According to r²SCAN, BaCaAgZn [Amm2] has a plasma energy ħω_p of 3.52 eV, an rms Fermi velocity ⟨v_F²⟩^(1/2) of 4.65 ×10⁵ m/s, a ρλ of 20.0 ×10⁻¹⁶ Ω m², a lowest Drude plasma frequency of 2.73 eV, a maximum plasma frequency of 3.98 eV and a ρλ along the most favorable axis of 16.9 ×10⁻¹⁶ Ω m².
According to r²SCAN, In4PtPd3 [No. 146] has a plasma energy ħω_p of 4.82 eV, an rms Fermi velocity ⟨v_F²⟩^(1/2) of 7.22 ×10⁵ m/s, a ρλ of 16.0 ×10⁻¹⁶ Ω m², a lowest Drude plasma frequency of 4.71 eV, a maximum plasma frequency of 5.04 eV and a ρλ along the most favorable axis of 14.7 ×10⁻¹⁶ Ω m².